Relaxed structures from a DFT study of CdSe (F-43m); in tension along [111]

They can include metastable forms, forms that only their symmetry keeps from distorting, and reference structures, such as a clean host or a free molecule. Many lattices were held, and may come from another functional.

The crystal (CdSe), relaxed in r2SCAN with its tensile strain held at 1% and its other strains free:
{"group": "R3m", "cell": {"a": 4.321, "c": 10.724}, "sites": [["Cd", "3a", 0, 0, 0.9991], ["Se", "3a", 0, 0, 0.7509]]}

The crystal (CdSe), relaxed in r2SCAN with its tensile strain held at 2.5% and its other strains free:
{"group": "R3m", "cell": {"a": 4.302, "c": 10.883}, "sites": [["Cd", "3a", 0, 0, 0.0021], ["Se", "3a", 0, 0, 0.2479]]}

The crystal (CdSe), relaxed in r2SCAN with its tensile strain held at 5% and its other strains free:
{"group": "R3m", "cell": {"a": 4.27, "c": 11.148}, "sites": [["Cd", "3a", 0, 0, 0.996], ["Se", "3a", 0, 0, 0.754]]}

The crystal (CdSe), relaxed in r2SCAN with its tensile strain held at 7.5% and its other strains free:
{"group": "R3m", "cell": {"a": 4.242, "c": 11.414}, "sites": [["Cd", "3a", 0, 0, 0.0053], ["Se", "3a", 0, 0, 0.2447]]}

The crystal (CdSe), relaxed in r2SCAN with its tensile strain held at 10% and its other strains free:
{"group": "R3m", "cell": {"a": 4.217, "c": 11.679}, "sites": [["Cd", "3a", 0, 0, 0.0062], ["Se", "3a", 0, 0, 0.2438]]}

The crystal (CdSe), relaxed in r2SCAN with its tensile strain held at 12.5% and its other strains free:
{"group": "R3m", "cell": {"a": 4.198, "c": 11.945}, "sites": [["Cd", "3a", 0, 0, 0.0066], ["Se", "3a", 0, 0, 0.2434]]}

The crystal (CdSe), relaxed in r2SCAN with its tensile strain held at 15% and its other strains free:
{"group": "R3m", "cell": {"a": 4.19, "c": 12.21}, "sites": [["Cd", "3a", 0, 0, 0.0057], ["Se", "3a", 0, 0, 0.2443]]}

The crystal (CdSe), relaxed in r2SCAN with its tensile strain held at 17.5% and its other strains free:
{"group": "R3m", "cell": {"a": 4.193, "c": 12.475}, "sites": [["Cd", "3a", 0, 0, 0.9963], ["Se", "3a", 0, 0, 0.7537]]}

The crystal (CdSe), relaxed in r2SCAN with its tensile strain held at 20% and its other strains free:
{"group": "R3m", "cell": {"a": 4.224, "c": 12.741}, "sites": [["Cd", "3a", 0, 0, 0.0013], ["Se", "3a", 0, 0, 0.7487]]}

The crystal (CdSe), relaxed in r2SCAN with its tensile strain held at 18.75% and its other strains free:
{"group": "R3m", "cell": {"a": 4.206, "c": 12.608}, "sites": [["Cd", "3a", 0, 0, 0.9986], ["Se", "3a", 0, 0, 0.7514]]}

The crystal (CdSe), relaxed in r2SCAN with its tensile strain held at 18.12% and its other strains free:
{"group": "R3m", "cell": {"a": 4.2, "c": 12.541}, "sites": [["Cd", "3a", 0, 0, 0.9975], ["Se", "3a", 0, 0, 0.7525]]}

The crystal (CdSe), relaxed in r2SCAN with its tensile strain held at 16.44% and its other strains free:
{"group": "R3m", "cell": {"a": 4.191, "c": 12.363}, "sites": [["Cd", "3a", 0, 0, 0.0046], ["Se", "3a", 0, 0, 0.2454]]}

The crystal (CdSe), relaxed in PBEsol with its tensile strain held at 1% and its other strains free:
{"group": "R3m", "cell": {"a": 4.287, "c": 10.64}, "sites": [["Cd", "3a", 0, 0, 0.0009], ["Se", "3a", 0, 0, 0.2491]]}

The crystal (CdSe), relaxed in PBEsol with its tensile strain held at 2.5% and its other strains free:
{"group": "R3m", "cell": {"a": 4.268, "c": 10.798}, "sites": [["Cd", "3a", 0, 0, 0.0022], ["Se", "3a", 0, 0, 0.2478]]}

The crystal (CdSe), relaxed in PBEsol with its tensile strain held at 5% and its other strains free:
{"group": "R3m", "cell": {"a": 4.237, "c": 11.062}, "sites": [["Cd", "3a", 0, 0, 0.004], ["Se", "3a", 0, 0, 0.246]]}

The crystal (CdSe), relaxed in PBEsol with its tensile strain held at 7.5% and its other strains free:
{"group": "R3m", "cell": {"a": 4.208, "c": 11.325}, "sites": [["Cd", "3a", 0, 0, 0.0054], ["Se", "3a", 0, 0, 0.2446]]}

The crystal (CdSe), relaxed in PBEsol with its tensile strain held at 10% and its other strains free:
{"group": "R3m", "cell": {"a": 4.182, "c": 11.588}, "sites": [["Cd", "3a", 0, 0, 0.0065], ["Se", "3a", 0, 0, 0.2435]]}

The crystal (CdSe), relaxed in PBEsol with its tensile strain held at 12.5% and its other strains free:
{"group": "R3m", "cell": {"a": 4.161, "c": 11.852}, "sites": [["Cd", "3a", 0, 0, 0.993], ["Se", "3a", 0, 0, 0.757]]}

The crystal (CdSe), relaxed in PBEsol with its tensile strain held at 15% and its other strains free:
{"group": "R3m", "cell": {"a": 4.151, "c": 12.115}, "sites": [["Cd", "3a", 0, 0, 0.0065], ["Se", "3a", 0, 0, 0.2435]]}

The crystal (CdSe), relaxed in PBEsol with its tensile strain held at 20% and its other strains free:
{"group": "R3m", "cell": {"a": 4.18, "c": 12.642}, "sites": [["Cd", "3a", 0, 0, 0.9996], ["Se", "3a", 0, 0, 0.7504]]}

The crystal (CdSe), relaxed in PBEsol with its tensile strain held at 18.75% and its other strains free:
{"group": "R3m", "cell": {"a": 4.161, "c": 12.51}, "sites": [["Cd", "3a", 0, 0, 0.9969], ["Se", "3a", 0, 0, 0.7531]]}

The crystal (CdSe), relaxed in PBEsol with its tensile strain held at 17.5% and its other strains free:
{"group": "R3m", "cell": {"a": 4.153, "c": 12.379}, "sites": [["Cd", "3a", 0, 0, 0.0047], ["Se", "3a", 0, 0, 0.2453]]}

The crystal (CdSe), relaxed in PBEsol with its tensile strain held at 16.91% and its other strains free:
{"group": "R3m", "cell": {"a": 4.15, "c": 12.316}, "sites": [["Cd", "3a", 0, 0, 0.9947], ["Se", "3a", 0, 0, 0.7553]]}

The crystal (CdSe), relaxed in RPBE with its tensile strain held at 1% and its other strains free:
{"group": "R3m", "cell": {"a": 4.431, "c": 10.993}, "sites": [["Cd", "3a", 0, 0, 0.9993], ["Se", "3a", 0, 0, 0.7507]]}

The crystal (CdSe), relaxed in RPBE with its tensile strain held at 2.5% and its other strains free:
{"group": "R3m", "cell": {"a": 4.414, "c": 11.156}, "sites": [["Cd", "3a", 0, 0, 0.9983], ["Se", "3a", 0, 0, 0.7517]]}

The crystal (CdSe), relaxed in RPBE with its tensile strain held at 5% and its other strains free:
{"group": "R3m", "cell": {"a": 4.389, "c": 11.428}, "sites": [["Cd", "3a", 0, 0, 0.0029], ["Se", "3a", 0, 0, 0.2471]]}

The crystal (CdSe), relaxed in RPBE with its tensile strain held at 7.5% and its other strains free:
{"group": "R3m", "cell": {"a": 4.365, "c": 11.701}, "sites": [["Cd", "3a", 0, 0, 0.9963], ["Se", "3a", 0, 0, 0.7537]]}

The crystal (CdSe), relaxed in RPBE with its tensile strain held at 10% and its other strains free:
{"group": "R3m", "cell": {"a": 4.35, "c": 11.973}, "sites": [["Cd", "3a", 0, 0, 0.9965], ["Se", "3a", 0, 0, 0.7535]]}

The crystal (CdSe), relaxed in RPBE with its tensile strain held at 15% and its other strains free:
{"group": "R3m", "cell": {"a": 4.352, "c": 12.517}, "sites": [["Cd", "3a", 0, 0, 0.001], ["Se", "3a", 0, 0, 0.749]]}

The crystal (CdSe), relaxed in RPBE with its tensile strain held at 13.75% and its other strains free:
{"group": "R3m", "cell": {"a": 4.345, "c": 12.381}, "sites": [["Cd", "3a", 0, 0, 0.001], ["Se", "3a", 0, 0, 0.249]]}

The crystal (CdSe), relaxed in RPBE with its tensile strain held at 12.5% and its other strains free:
{"group": "R3m", "cell": {"a": 4.344, "c": 12.245}, "sites": [["Cd", "3a", 0, 0, 0.0023], ["Se", "3a", 0, 0, 0.2477]]}
